crystal; system; theory; shortest C-Rh distance [Å]; Bader charge of the C solute [e]; expansion normal to the boundary, relative to the clean one [Å]
C at the (114)[1-10] Σ9 STGB of fcc Rh; interstitial, 0.82 solute atoms per nm²; r²SCAN; 1.99; -0.59; 0.05